DFT results

Crystal; System; Theory; Remark; Segregation energy from an interstitial site in bulk Ir (negative if bound) (most stable site) [eV]
nitrogen impurity at the CSL Σ3 (111)[1-10] symmetric tilt boundary in face-centred cubic iridium; one solute atom per 0.77 nm²; RPBE; the same calculation in r2SCAN missed its lab check; -0.07